{"formula": "AlNbO4", "sg": "Pnc2", "xc": "RPA@r2SCAN", "E_f [eV atom⁻¹]": -3.0}
{"formula": "B₂NP", "sg": "Pmn2₁", "xc": "WC", "remark": "doubtful: it includes the strain energy of another functional's geometry", "E_f [eV atom⁻¹]": -0.4}
{"formula": "TaNb2", "sg": "Fd-3m", "xc": "DFT (LDA)", "E_f [eV atom⁻¹]": 0.1}
{"formula": "SrPb₅Te₆", "sg": "C2/m", "xc": "r2SCAN+SOC", "E_f [eV atom⁻¹]": -0.7}
{"formula": "Hg₂Zn₂S₃Te", "sg": "P3m1", "xc": "DFT-r2SCAN", "E_f [eV atom⁻¹]": -0.5}
{"formula": "Nb₄AuZnC₂", "sg": "P6̄m2", "xc": "optB88-vdW", "remark": "doubtful: it includes the strain energy of another functional's geometry", "E_f [eV atom⁻¹]": -0.4}
{"formula": "AuRh₃", "sg": "P6̄m2", "xc": "PET-OMat-S (machine-learned potential)", "E_f [eV atom⁻¹]": 0.1}
{"formula": "AgCu₂Pt", "sg": "P6̄m2", "xc": "mBEEF", "E_f [eV atom⁻¹]": 0.0}
{"formula": "Ba₂TiGeO₆", "sg": "Fm3̄m", "xc": "DFT-HSE06", "remark": "doubtful: it includes the strain energy of another functional's geometry", "E_f [eV atom⁻¹]": -2.8}
{"formula": "MnHgSe₂", "sg": "R3̄m", "xc": "DFT-PBEsol", "E_f [eV atom⁻¹]": -0.3}
{"formula": "MgRuGa", "sg": "I4mm", "xc": "SevenNet-0 (machine-learned potential)", "E_f [eV atom⁻¹]": -0.3}
{"formula": "GaAl2BSb4", "sg": "R3m", "xc": "PBEsol+D3(BJ)", "E_f [eV atom⁻¹]": 0.2}